Computed values

LAK on r2SCAN geometries run on amorphous phase of In-Ga-Zn-O with 1:3:6 cation stoichiometry, Zn atom (bonded to 4 O and 1 H; to 4 O without the defect; 2.22 Å from the defect) at an O vacancy with one H 4.0 Å away (charge -1; as H on metal; the missing O was bonded to 2 Ga and 2 Zn; the metals nearest to the vacant site are Ga at 1.3 Å, Zn at 1.8 Å, Zn at 2.0 Å, Zn at 3.1 Å and Ga at 3.6 Å) (remark: such values missed their lab check; a learned potential made the glass; metals trap two of the electrons, and in HSE06 such forms are almost never as stable as charge +1; includes a lasting rearrangement of the glass) finished: nuclear quadrupole coupling constant C_Q of ⁶⁷Zn = 22.2 MHz
LAK on r2SCAN geometries run on amorphous Ga-Zn-O with Ga:Zn = 1:5, Zn atom (bonded to 4 O; 3.23 Å from the defect) at an O vacancy holding one H (charge -1; as H on metal; the missing O was bonded to 1 Ga and 3 Zn; nearest metals Zn at 1.6 Å, Zn at 2.2 Å, Zn at 2.2 Å, Ga at 2.3 Å and Zn at 3.3 Å) (remark: such values missed their lab check; a learned potential made the glass; it may ionize in a larger cell; metals trap two of the electrons, and in HSE06 such forms are almost never as stable as charge +1) finished: nuclear quadrupole coupling constant C_Q of ⁶⁷Zn = 17.6 MHz
r2SCAN meta-GGA run on amorphous phase of In-Ga-Zn-O with 2:1:3 cation stoichiometry, Zn atom (bonded to 4 O; 2.66 Å from the defect) at an O vacancy holding two H (charge 0; as two H on metals; the missing O was bonded to 4 In; nearest metals In at 2.2 Å, In at 2.3 Å, In at 2.4 Å, In at 2.8 Å and Zn at 3.0 Å) (remark: such values missed their lab check; a learned potential made the glass; the sign means little, as η is near 1) finished: nuclear quadrupole coupling constant C_Q of ⁶⁷Zn = -24.4 MHz, asymmetry parameter of the nuclear quadrupole interaction = 0.93
LAK on r2SCAN geometries run on amorphous InGaZnO4 (cooled at 3 K/ps), Zn atom (bonded to 4 O; 3.24 Å from the defect) at an O vacancy holding one H (charge -1; as H on metal; the missing O was bonded to 3 Ga; nearest metals Ga at 1.7 Å, Ga at 2.0 Å, Ga at 2.2 Å, Ga at 3.0 Å and Zn at 3.3 Å) (remark: such values missed their lab check; a learned potential made the glass; metals trap two of the electrons, and in HSE06 such forms are almost never as stable as charge +1) finished: nuclear quadrupole coupling constant C_Q of ⁶⁷Zn = 15.2 MHz
HSE06 on r2SCAN geometries run on amorphous Ga-Zn oxide (Ga:Zn = 1:2), Zn atom (bonded to 4 O; 3.25 Å from the defect) at an O vacancy holding one H (charge +1; as H on metal; the missing O was bonded to 1 Ga and 3 Zn; nearest metals Zn at 1.7 Å, Zn at 2.3 Å, Zn at 2.5 Å, Zn at 2.6 Å and Ga at 3.3 Å) (remark: such values missed their lab check; a learned potential made the glass; includes a lasting rearrangement of the glass) finished: nuclear quadrupole coupling constant C_Q of ⁶⁷Zn = -14.5 MHz
r2SCAN meta-GGA run on amorphous Ga-Zn-O with Ga:Zn = 1:1, Zn atom (bonded to 5 O; 3.63 Å from the defect) at an O vacancy (charge 0; the missing O was bonded to 1 Ga and 2 Zn; nearest metals Ga at 1.5 Å, Zn at 1.6 Å, Zn at 1.7 Å, Zn at 3.5 Å and Zn at 3.6 Å) (remark: such values missed their lab check; a learned potential made the glass) finished: nuclear quadrupole coupling constant C_Q of ⁶⁷Zn = -17.1 MHz, asymmetry parameter of the nuclear quadrupole interaction = 0.88
LAK on r2SCAN geometries run on amorphous In-Zn-O with In:Zn = 1:5, Zn atom (bonded to 4 O; 3.52 Å from the defect) at an O vacancy holding two H (charge 0; as two H on metals; the missing O was bonded to 2 In and 2 Zn; nearest metals Zn at 2.1 Å, Zn at 2.1 Å, In at 2.2 Å, In at 2.8 Å and Zn at 3.2 Å) (remark: such values missed their lab check; a learned potential made the glass) finished: nuclear quadrupole coupling constant C_Q of ⁶⁷Zn = -13.8 MHz
HSE06 on r2SCAN geometries run on amorphous phase of In-Ga-Zn-O with 2:3:1 cation stoichiometry, Zn atom (bonded to 4 O; to 5 O without the defect; 2.21 Å from the defect) at an O vacancy (charge 0; the missing O was bonded to 2 Ga and 1 Zn; nearest metals Ga at 0.9 Å, Ga at 2.0 Å, Zn at 2.2 Å, Zn at 2.9 Å and Ga at 3.2 Å) (remark: such values missed their lab check; a learned potential made the glass; includes a lasting rearrangement of the glass) finished: nuclear quadrupole coupling constant C_Q of ⁶⁷Zn = 11.4 MHz
r2SCAN meta-GGA run on amorphous In-Zn-O with In:Zn = 1:2, Zn atom (neighbours O at 1.85, 1.89 and 1.98 Å; nearest metal Zn at 2.91 Å; 2.8 Å from the defect) at interstitial H (charge +1; as a hydroxyl; nearest metals Zn at 2.3 Å, In at 2.7 Å, Zn at 2.8 Å, In at 2.9 Å and Zn at 3.0 Å) (remark: such values missed their lab check; a learned potential made the glass; includes a lasting rearrangement of the glass) finished: nuclear quadrupole coupling constant C_Q of ⁶⁷Zn = 51.7 MHz, asymmetry parameter of the nuclear quadrupole interaction = 0.47
LAK on r2SCAN geometries run on amorphous In-Zn-O with In:Zn = 1:3, Zn atom (bonded to 4 O; 3.19 Å from the defect) at an O vacancy holding two H (charge +2; as one H on metal and a hydroxyl; the missing O was bonded to 4 Zn; nearest metals Zn at 1.9 Å, Zn at 1.9 Å, Zn at 2.1 Å, Zn at 3.2 Å and Zn at 3.4 Å) (remark: such values missed their lab check; a learned potential made the glass) finished: nuclear quadrupole coupling constant C_Q of ⁶⁷Zn = -25.3 MHz
HSE06 on r2SCAN geometries run on amorphous In-Zn oxide (In:Zn = 2:1), Zn atom (bonded to 4 O at 1.92 to 2.09 Å), defect-free, quenched sample 4 (remark: such values missed their lab check; a learned potential made the glass) finished: nuclear quadrupole coupling constant C_Q of ⁶⁷Zn = 32.6 MHz
LAK on r2SCAN geometries run on amorphous phase of In-Ga-Zn-O with 2:1:2 cation stoichiometry, Zn atom (bonded to 4 O; 3.78 Å from the defect) at an O vacancy holding one H (charge -1; as H on metal; the missing O was bonded to 2 In and 1 Ga; nearest metals Ga at 1.6 Å, In at 1.6 Å, In at 2.8 Å, Ga at 3.2 Å and Zn at 3.5 Å) (remark: such values missed their lab check; a learned potential made the glass; it may ionize in a larger cell; metals trap two of the electrons, and in HSE06 such forms are almost never as stable as charge +1) finished: nuclear quadrupole coupling constant C_Q of ⁶⁷Zn = -19.7 MHz
HSE06 on r2SCAN geometries run on amorphous phase of In-Ga-Zn-O with 1:1:2 cation stoichiometry, Zn atom (bonded to 4 O at 1.95 to 2.03 Å), non-defective cell, melt-quench realization 8 (remark: such values missed their lab check; a learned potential made the glass) finished: nuclear quadrupole coupling constant C_Q of ⁶⁷Zn = -12.9 MHz
r2SCAN meta-GGA run on amorphous Ga-Zn oxide (Ga:Zn = 2:1), Zn atom (bonded to 5 O; to 4 O without the defect; 3.81 Å from the defect) at an O vacancy holding one H (charge -1; as H on metal; the missing O was bonded to 2 Ga and 1 Zn; nearest metals Ga at 1.8 Å, Ga at 1.9 Å, Ga at 3.1 Å, Ga at 3.1 Å and Zn at 3.3 Å) (remark: such values missed their lab check; a learned potential made the glass; metals trap two of the electrons) finished: nuclear quadrupole coupling constant C_Q of ⁶⁷Zn = -28.2 MHz, asymmetry parameter of the nuclear quadrupole interaction = 0.79
LAK on r2SCAN geometries run on amorphous Ga-Zn-O with Ga:Zn = 5:1, Zn atom (bonded to 4 O; to 5 O without the defect; 2.23 Å from the defect) at an O vacancy holding one H (charge -1; as H on metal; the missing O was bonded to 2 Ga and 2 Zn; nearest metals Zn at 1.6 Å, Ga at 1.8 Å, Ga at 2.1 Å, Zn at 2.2 Å and Ga at 3.2 Å) (remark: such values missed their lab check; a learned potential made the glass; metals trap two of the electrons) finished: nuclear quadrupole coupling constant C_Q of ⁶⁷Zn = -20.3 MHz
LAK on r2SCAN geometries run on amorphous In-Ga-Zn oxide (In:Ga:Zn = 1:4:1), Zn atom (bonded to 4 O; 3.71 Å from the defect) at an O vacancy holding one H (charge +1; as H on metal; the missing O was bonded to 2 Ga and 1 Zn; nearest metals Ga at 1.9 Å, Ga at 1.9 Å, Zn at 2.3 Å, Zn at 3.6 Å and Zn at 3.7 Å) (remark: such values missed their lab check; a learned potential made the glass; the sign means little, as η is near 1) finished: nuclear quadrupole coupling constant C_Q of ⁶⁷Zn = -17.6 MHz
LAK on r2SCAN geometries run on amorphous In-Zn-O with In:Zn = 1:1, Zn atom (bonded to 4 O; 2.60 Å from the defect) at an O vacancy with one H 4.2 Å away (charge +1; as H on metal; the missing O was bonded to 3 In and 1 Zn; the metals nearest to the vacant site are In at 2.0 Å, In at 2.3 Å, In at 2.5 Å, Zn at 2.6 Å and Zn at 2.6 Å) (remark: such values missed their lab check; a learned potential made the glass; the sign means little, as η is near 1) finished: nuclear quadrupole coupling constant C_Q of ⁶⁷Zn = -18.5 MHz
LAK on r2SCAN geometries run on amorphous phase of In-Ga-Zn-O with 3:1:1 cation stoichiometry, Zn atom (with a share of the trapped electrons; neighbours O at 1.98, 1.99 and 2.04 Å; nearest metal In at 2.57 Å; 1.54 Å from the defect) at an O vacancy (charge 0; the missing O was bonded to 2 In and 2 Zn; nearest metals Zn at 1.5 Å, In at 1.9 Å, In at 2.3 Å, Zn at 2.3 Å and Zn at 3.5 Å) (remark: such values missed their lab check; a learned potential made the glass; it may ionize in a larger cell) finished: nuclear quadrupole coupling constant C_Q of ⁶⁷Zn = -11.0 MHz, asymmetry parameter of the nuclear quadrupole interaction = 0.68
LAK on r2SCAN geometries run on amorphous In-Ga-Zn oxide (In:Ga:Zn = 1:2:1), Zn atom (bonded to 4 O; 3.10 Å from the defect) at an O vacancy holding one H (charge +1; as H on metal; the missing O was bonded to 1 In and 2 Ga; nearest metals Ga at 1.7 Å, In at 2.7 Å, Ga at 2.9 Å, Ga at 3.0 Å and Zn at 3.1 Å) (remark: such values missed their lab check; a learned potential made the glass) finished: nuclear quadrupole coupling constant C_Q of ⁶⁷Zn = -28.8 MHz